Calculated properties

[DFT (r2SCAN)] V2WFe2 [R-3m] (remark: doubtful): transverse speed of sound in a polycrystal = 3.129 km/s, elastic Debye temperature = 440.0 K